When the reaction Si-CH3 + HCl → Si-Cl + CH4 of one molecule with one Si-CH3 bond in porous organosilicate glass (SiCOH) with two methyl groups to three Si (modelled as Si27C18O45H54) (at one 1.84 Å bond picked for a low transition state, with the attacked Si bonded to O at 1.62, O at 1.62, O at 1.63 and C at 1.84 Å, and the leaving C to 3 H and 1 Si at angles of 111°, 111° and 112° to the bond) is calculated with transition-state theory on r2SCAN+rVV10 (remark: not checked against measurements; the glass is a bond-switching model; no tunnelling or back reaction), the decadic logarithm of the kinetic prefactor in s⁻¹ with the zero-point vibrational term at 900 °C is 11.9.
When the reaction Si-O + H2 → Si-H + H-O of one molecule with one Si-O bond in organosilicate glass (SiCOH) with CH3/Si = 1/3 (Si<sub>30</sub>C<sub>10</sub>O<sub>55</sub>H<sub>30</sub> model) (one representative site, d(Si–O) = 1.61 Å, ∠Si–O–Si = 132°, attacked Si bound to 4 O, leaving O to 2 Si) is calculated with transition-state theory on r2SCAN+rVV10 (remark: not checked against measurements; the glass is a bond-switching model; no tunnelling or back reaction), the decadic logarithm of the kinetic prefactor in s⁻¹ with the zero-point vibrational term at 25 °C is 9.5, the log10 rate coefficient (s⁻¹, molecule already at the bond, 400 °C) is -10.8, the decadic logarithm of the rate in s⁻¹, normalised per bond, with the dissolved molecules in equilibrium with 1 bar of gas at 400 °C is -13.8, the decadic logarithm of the kinetic prefactor in s⁻¹ with the zero-point vibrational term at 400 °C is 9.6, the log10 rate coefficient (s⁻¹, molecule already at the bond, 900 °C) is -2.2 and the decadic logarithm of the rate in s⁻¹, normalised per bond, with the dissolved molecules in equilibrium with 1 bar of gas at 900 °C is -5.2.
When the reaction Si-O + HBr → Si-Br + H-O of one molecule with one Si-O bond in organosilicate glass (SiCOH) with 25% of its bridges as Si-CH<sub>2</sub>-Si (Si<sub>32</sub>C<sub>16</sub>O<sub>48</sub>H<sub>32</sub> model) (site selected for a low-lying product state, Si–O distance 1.62 Å, first shell of 4 O for the attacked Si and 2 Si for the leaving O, Si–O–Si = 131°) is calculated with transition-state theory on r2SCAN+rVV10 (remark: not checked against measurements; the glass is a bond-switching model; the highest of 2 saddles; rough, as the saddle's unstable mode wasn't resolved; no tunnelling or back reaction), the decadic logarithm of the kinetic prefactor in s⁻¹ with the zero-point vibrational term at 25 °C is 10.3, the log10 rate coefficient (s⁻¹, molecule already at the bond, 400 °C) is -3.5, the decadic logarithm of the rate in s⁻¹, normalised per bond, with the dissolved molecules in equilibrium with 1 bar of gas at 400 °C is -7.3, the decadic logarithm of the kinetic prefactor in s⁻¹ with the zero-point vibrational term at 400 °C is 10.9, the log10 rate coefficient (s⁻¹, molecule already at the bond, 900 °C) is 2.8 and the decadic logarithm of the rate in s⁻¹, normalised per bond, with the dissolved molecules in equilibrium with 1 bar of gas at 900 °C is -2.2.
When the reaction Si-N + H2 → Si-H + H-N of one molecule with one Si-N bond in amorphous SiBCN with 8 at.% H (Si<sub>28</sub>B<sub>24</sub>N<sub>54</sub>C<sub>8</sub>H<sub>10</sub> model) (one 1.86 Å Si-N bond singled out for a low TS, attacked Si center bearing 3 N and 1 C, outgoing N attached to 3 Si with its other bonds 107° and 119° from the one that breaks) is calculated with transition-state theory on r2SCAN+rVV10 (remark: not checked against measurements; the glass is a bond-switching model; no tunnelling or back reaction), the decadic logarithm of the kinetic prefactor in s⁻¹ with the zero-point vibrational term at 25 °C is 12.5, the decadic logarithm of the kinetic prefactor in s⁻¹ with the zero-point vibrational term at 400 °C is 12.0 and the decadic logarithm of the kinetic prefactor in s⁻¹ with the zero-point vibrational term at 900 °C is 11.7.
When the reaction Si-Si + H2O → Si-OH + H-Si of one molecule with one Si-Si bond in amorphous SiC:H dielectric whose H atomic fraction is 42% (represented by Si<sub>40</sub>C<sub>44</sub>H<sub>60</sub>) (at one 2.39 Å bond picked for a low transition state, with the attacked Si bonded to 2 C and 2 Si, and the leaving Si to 1 H, 2 C and 1 Si at angles of 98°, 116° and 116° to the bond) is calculated with transition-state theory on r2SCAN+rVV10 (remark: not checked against measurements; the glass is a bond-switching model; no tunnelling or back reaction), the decadic logarithm of the kinetic prefactor in s⁻¹ with the zero-point vibrational term at 25 °C is 12.5, the log10 rate coefficient (s⁻¹, molecule already at the bond, 400 °C) is 0.2, the decadic logarithm of the rate in s⁻¹, normalised per bond, with the dissolved molecules in equilibrium with 1 bar of gas at 400 °C is -4.9, the decadic logarithm of the kinetic prefactor in s⁻¹ with the zero-point vibrational term at 400 °C is 11.5, the log10 rate coefficient (s⁻¹, molecule already at the bond, 900 °C) is 4.6 and the decadic logarithm of the rate in s⁻¹, normalised per bond, with the dissolved molecules in equilibrium with 1 bar of gas at 900 °C is -0.7.
We ran transition-state theory on r2SCAN+rVV10 on the reaction Si-C + NH3 → Si-NH2 + H-C of one molecule with one Si-C bond in hydrogenated amorphous silicon carbon nitride (SiCN:H) with 39 at.% H (model composition Si<sub>36</sub>N<sub>22</sub>C<sub>28</sub>H<sub>54</sub>) (single typical site: bond length 1.9 Å, Si under attack with 1 N and 3 C neighbors, departing C with 1 H and 3 Si neighbors and angles to the bond of 104°, 110° and 121°) (remark: not checked against measurements; the glass is a bond-switching model; no tunnelling or back reaction) and found that its decadic logarithm of the kinetic prefactor in s⁻¹ with the zero-point vibrational term at 25 °C is 15.8, its log10 rate coefficient (s⁻¹, molecule already at the bond, 400 °C) is -5.0, its decadic logarithm of the rate in s⁻¹, normalised per bond, with the dissolved molecules in equilibrium with 1 bar of gas at 400 °C is -14.9, its decadic logarithm of the kinetic prefactor in s⁻¹ with the zero-point vibrational term at 400 °C is 14.2, its log10 rate coefficient (s⁻¹, molecule already at the bond, 900 °C) is 2.8 and its decadic logarithm of the rate in s⁻¹, normalised per bond, with the dissolved molecules in equilibrium with 1 bar of gas at 900 °C is -6.3.
We ran transition-state theory on r2SCAN+rVV10 on the reaction Si-N + H2 → Si-H + H-N of one molecule with one Si-N bond in amorphous SiOCN with 11 at.% H (Si<sub>40</sub>O<sub>40</sub>N<sub>18</sub>C<sub>10</sub>H<sub>14</sub> model) (one reaction site chosen for a low transition state: 1.73 Å bond, attacked Si with 2 O, 1 N and 1 C nearest neighbors, leaving N 3-fold coordinated by Si at 107° and 135° to the bond) (remark: not checked against measurements; the glass is a bond-switching model; the highest of 2 saddles; the attacked bond doesn't fully break; no tunnelling or back reaction) and found that its decadic logarithm of the kinetic prefactor in s⁻¹ with the zero-point vibrational term at 25 °C is 8.1, its log10 rate coefficient (s⁻¹, molecule already at the bond, 400 °C) is -7.2, its decadic logarithm of the rate in s⁻¹, normalised per bond, with the dissolved molecules in equilibrium with 1 bar of gas at 400 °C is -9.9, its decadic logarithm of the kinetic prefactor in s⁻¹ with the zero-point vibrational term at 400 °C is 8.8, its log10 rate coefficient (s⁻¹, molecule already at the bond, 900 °C) is -0.3 and its decadic logarithm of the rate in s⁻¹, normalised per bond, with the dissolved molecules in equilibrium with 1 bar of gas at 900 °C is -3.0.
When the reaction Si-O + H2 → Si-H + H-O of one molecule with one Si-O bond in amorphous-phase SiO<sub>2</sub> (for cleavage of one 1.65 Å bond selected for a low transition-state energy, where the attacked Si has 4 O neighbors and the departing O has 2 Si neighbors, with an Si–O–Si angle of 157°) is calculated with transition-state theory on r2SCAN+rVV10 (remark: not checked against measurements; a learned potential made the glass; no tunnelling or back reaction), the decadic logarithm of the kinetic prefactor in s⁻¹ with the zero-point vibrational term at 900 °C is 11.4.
When the reaction Si-Si + HF → Si-F + H-Si of one molecule with one Si-Si bond in amorphous Si<sub>52</sub>N<sub>56</sub>H<sub>16</sub> (a model of Si-rich SiN:H at 13 at.% H concentration) (at one 2.44 Å bond picked for a low product, with the attacked Si bonded to 3 N and 1 Si, and the leaving Si to 3 N and 1 Si at angles of 90°, 114° and 119° to the bond) is calculated with transition-state theory on r2SCAN+rVV10 (remark: not checked against measurements; the glass is a bond-switching model; the highest of 2 saddles; a higher saddle may lie on the way; no tunnelling or back reaction), the decadic logarithm of the kinetic prefactor in s⁻¹ with the zero-point vibrational term at 900 °C is 13.7.
We ran transition-state theory on r2SCAN+rVV10 on the reaction Si-N + NH3 → Si-NH2 + H-N of one molecule with one Si-N bond in amorphous-phase Si<sub>4</sub>O<sub>5</sub>N<sub>2</sub> (one representative scissile bond of 1.76 Å making angles of 111° and 119° at N, first shells: 3 O and 1 N around the attacked Si, 3 Si around the leaving N) (remark: not checked against measurements; a learned potential made the glass; a higher saddle may lie on the way; no tunnelling or back reaction) and found that its decadic logarithm of the kinetic prefactor in s⁻¹ with the zero-point vibrational term at 25 °C is 13.6, its log10 rate coefficient (s⁻¹, molecule already at the bond, 400 °C) is -6.6, its decadic logarithm of the rate in s⁻¹, normalised per bond, with the dissolved molecules in equilibrium with 1 bar of gas at 400 °C is -14.2, its decadic logarithm of the kinetic prefactor in s⁻¹ with the zero-point vibrational term at 400 °C is 12.7, its log10 rate coefficient (s⁻¹, molecule already at the bond, 900 °C) is 1.3 and its decadic logarithm of the rate in s⁻¹, normalised per bond, with the dissolved molecules in equilibrium with 1 bar of gas at 900 °C is -6.0.
When the reaction Si-O + HF → Si-F + H-O of one molecule with one Si-O bond in hydrogen-free silicon oxycarbide glass with 9 atomic percent carbon (simulated as Si<sub>42</sub>C<sub>10</sub>O<sub>64</sub>) (one representative site, d(Si–O) = 1.63 Å, ∠Si–O–Si = 134°, attacked Si bound to 4 O, leaving O to 2 Si) is calculated with transition-state theory on r2SCAN+rVV10 (remark: not checked against measurements; the glass is a bond-switching model; the attacked bond doesn't fully break; no tunnelling or back reaction), the decadic logarithm of the kinetic prefactor in s⁻¹ with the zero-point vibrational term at 25 °C is 13.5, the log10 rate coefficient (s⁻¹, molecule already at the bond, 400 °C) is 4.4, the decadic logarithm of the rate in s⁻¹, normalised per bond, with the dissolved molecules in equilibrium with 1 bar of gas at 400 °C is 0.1, the decadic logarithm of the kinetic prefactor in s⁻¹ with the zero-point vibrational term at 400 °C is 13.0, the log10 rate coefficient (s⁻¹, molecule already at the bond, 900 °C) is 7.9 and the decadic logarithm of the rate in s⁻¹, normalised per bond, with the dissolved molecules in equilibrium with 1 bar of gas at 900 °C is 2.4.
We ran transition-state theory on r2SCAN+rVV10 on the reaction P-O + H2O → P-OH + H-O of one molecule with one P-O bond in BPSG (Si<sub>28</sub>B<sub>6</sub>P<sub>4</sub>O<sub>75</sub> model, Si:B:P = 14:3:2) (at one 1.57 Å bond chosen for a low-energy saddle point, where the P under attack has 4 O neighbours and the leaving O has 1 P and 1 Si, its other bond lying at 128° to this one) (remark: not checked against measurements; the glass is a bond-switching model; the highest of 2 saddles; the H passes by way of another atom; a higher saddle may lie on the way; no tunnelling or back reaction) and found that its decadic logarithm of the kinetic prefactor in s⁻¹ with the zero-point vibrational term at 900 °C is 12.0.
We ran transition-state theory on r2SCAN+rVV10 on the reaction Si-H + H2O → Si-OH + H2 of one molecule with one Si-H bond in hydrogenated amorphous silicon carbon nitride (SiCN:H) with 21 at.% H (model composition Si<sub>46</sub>N<sub>32</sub>C<sub>26</sub>H<sub>28</sub>) (single site chosen for low TS energy, bond length: 1.49 Å, attacked Si coordination: 1 H + 1 N + 2 C, leaving H coordination: 1 Si) (remark: not checked against measurements; the glass is a bond-switching model; other bonds change too; no tunnelling or back reaction) and found that its decadic logarithm of the kinetic prefactor in s⁻¹ with the zero-point vibrational term at 25 °C is 12.5, its decadic logarithm of the kinetic prefactor in s⁻¹ with the zero-point vibrational term at 400 °C is 12.2 and its decadic logarithm of the kinetic prefactor in s⁻¹ with the zero-point vibrational term at 900 °C is 12.1.
We ran transition-state theory on r2SCAN+rVV10 on the reaction Zn-O + H2O → Zn-OH + H-O of one molecule with one Zn-O bond in amorphous Zn2SiO4 (at one 1.93 Å bond picked for a low transition state, with the attacked Zn bonded to 4 O, and the leaving O to 1 Si and 2 Zn at angles of 107° and 117° to the bond) (remark: not checked against measurements; a learned potential made the glass; other bonds change too; includes the molecule's move from another atom, where it may react more easily; rough, as the saddle's unstable mode wasn't resolved; the attacked bond doesn't fully break; no tunnelling or back reaction) and found that its decadic logarithm of the kinetic prefactor in s⁻¹ with the zero-point vibrational term at 25 °C is 13.5, its decadic logarithm of the kinetic prefactor in s⁻¹ with the zero-point vibrational term at 400 °C is 13.1 and its decadic logarithm of the kinetic prefactor in s⁻¹ with the zero-point vibrational term at 900 °C is 13.0.
We ran transition-state theory on r2SCAN+rVV10 on the reaction Si-O + H2O → Si-OH + H-O of one molecule with one Si-O bond in amorphous-phase Si<sub>2</sub>N<sub>2</sub>O (for one 1.63 Å Si–O bond selected for low transition-state energy, attacked Si coordinated by 3 O and 1 N, leaving O by 2 Si, Si–O–Si angle 120°) (remark: not checked against measurements; a learned potential made the glass; the attacked bond doesn't fully break; no tunnelling or back reaction) and found that its decadic logarithm of the kinetic prefactor in s⁻¹ with the zero-point vibrational term at 900 °C is 13.4.
When the reaction Ge-O + H2 → Ge-H + H-O of one molecule with one Ge-O bond in amorphous-phase GeO<sub>2</sub> (one representative site, d(Ge–O) = 1.76 Å, ∠Ge–O–Ge = 126°, attacked Ge bound to 4 O, leaving O to 2 Ge) is calculated with transition-state theory on r2SCAN+rVV10 (remark: not checked against measurements; a learned potential made the glass; reducing the cations instead may be far more favourable; no tunnelling or back reaction), the decadic logarithm of the kinetic prefactor in s⁻¹ with the zero-point vibrational term at 900 °C is 10.3.